crystal & symmetry & case & method & average O–In bond length (3 bonds of the defect O, 64-site supercell, single k-point) [Å] \\
\hline
zinc-blende InP & F-43m & O on P's site next to Sn on In's site, charge 0, C3v symmetry & HSE06 at r2SCAN's lattice & 2.175 \\